{"compound": "Pd₃P₂S₈ (0001) with a hexagonal BN (0001) overlayer", "method": "r2SCAN+rVV10 with HSE06 band edges", "valence band offset (BN relative to Pd₃P₂S₈) [eV]": -0.168, "conduction band offset (BN relative to Pd₃P₂S₈) [eV]": 2.83}